Calculated properties

We ran r2SCAN+rVV10 with HSE06 band edges on the CaZrO3(001) (orthorhombic perovskite type)/Cr(110) interface and found that its electron Schottky barrier is 0.901 eV.
We ran r2SCAN+rVV10 with HSE06 band edges on a film of TaB(010) on BAs(110) (remark: this method failed a lab check: a barrier's change between two metals on one substrate) and found that its electron Schottky barrier is 1.30 eV and its hole Schottky barrier is 0.451 eV.
We ran r2SCAN+rVV10 with HSE06 band edges on a film of NbGe2(10-10) on Ge(110) (remark: this method failed a lab check: a barrier's change between two metals on one substrate) and found that its electron Schottky barrier is 0.780 eV and its hole Schottky barrier is -0.109 eV.
When a film of CoSi2(110) on AlGaN2(100) [wurtzite (11-20)] is calculated with r2SCAN+rVV10 with HSE06 band edges (remark: this method failed a lab check: a barrier's change between two metals on one substrate), the electron Schottky barrier is 1.39 eV and the hole Schottky barrier is 3.00 eV.
We ran r2SCAN with HSE06 band edges on TaSi2 on BP(001) (remark: this method failed a lab check: a barrier's change between two contacts on one III–V crystal; this method failed a lab check: a barrier's change between two nitrides or other such compounds on Si or Ge) and found that its electron Schottky barrier is 1.15 eV and its hole Schottky barrier is 0.794 eV.
We ran r2SCAN+rVV10 with HSE06 band edges on the TiO2(101) (anatase structure)/Ag(001) interface and found that its electron Schottky barrier is 0.188 eV. Experimentally, Ag on TiO2 has a Schottky barrier for electrons of 0.9 eV (film, approximate, after annealing in air at 250 C, I-V).
When ML MoSe2/Ag(111) is calculated with r2SCAN+rVV10 with HSE06 band edges (remark: this method failed a lab check: a barrier's change between two contacts, against spectra), the electron Schottky barrier is 0.438 eV and the hole Schottky barrier is 1.37 eV.
We ran r2SCAN with HSE06 band edges on Sc3Si5/Si(100) and found that its electron Schottky barrier is 0.0431 eV and its hole Schottky barrier is 1.08 eV.
We ran r2SCAN+rVV10 with HSE06 band edges on ML MoTe2/CuZn(110) (remark: this method failed a lab check: a barrier's change between two contacts, against spectra) and found that its electron Schottky barrier is 0.512 eV and its hole Schottky barrier is 0.864 eV.
When a film of ScNi2(111) on rhombohedral Ga2O3(0001) is calculated with r2SCAN+rVV10 with HSE06 band edges (remark: this method failed a lab check: a barrier's change between two metals on one substrate), the electron Schottky barrier is 0.491 eV and the hole Schottky barrier is 4.14 eV.
When a film of Zn(0001) on SrO(100) is calculated with r2SCAN+rVV10 with HSE06 band edges (remark: this method failed a lab check: a barrier's change between two metals on one substrate), the electron Schottky barrier is 2.20 eV and the hole Schottky barrier is 2.57 eV.
When a film of PtIn2(111) on ZnSe(110) is calculated with r2SCAN+rVV10 with HSE06 band edges (remark: this method failed a lab check: a barrier's change between two metals on one substrate), the electron Schottky barrier is 1.14 eV and the hole Schottky barrier is 1.20 eV.
When Pnnm CrB4(101) on F-43m ZnS(100) is calculated with r2SCAN+rVV10 with HSE06 band edges (remark: this method failed a lab check: a barrier's change between two metals on one substrate), the electron Schottky barrier is 2.19 eV and the hole Schottky barrier is 1.21 eV.
When I4/mcm CuAl2(101) on Pnnm RuSb2(010) is calculated with r2SCAN+rVV10 with HSE06 band edges (remark: this method failed a lab check: a barrier's change between two metals on one substrate), the electron Schottky barrier is -0.0920 eV and the hole Schottky barrier is 0.614 eV.
When Al0.7Sc0.3O1.5/4H-SiC is calculated with r2SCAN with hybrid band edges (remark: a learned potential made the glass; this method failed a lab check: barrier for electrons), the ΔE_c (Al0.7Sc0.3O1.5 minus 4H-SiC) is 1.16 eV.
We ran r2SCAN+rVV10 with HSE06 band edges on a film of IrO2(101) on ZnSb2O6(101), fit 2 (remark: this method failed a lab check: a barrier's change between two metals on one substrate) and found that its electron Schottky barrier is -0.0253 eV and its hole Schottky barrier is 2.84 eV.